Formula & Space group & Functional & Minimum principal piezoelectric strain coefficient for a field along the polar axis [pC/N] & Highest piezoelectric coupling k² for thickness-shear vibration [%] & Maximum effective transverse piezoelectric coefficient e31,f [C/m²] & max. harvester FoM e31,f²/ε [GPa] \\
\hline
silver(III) oxide (Ag2O3) & No. 43 & r2SCAN & -2.2 & 1.3 & 0.29 & 1.1 \\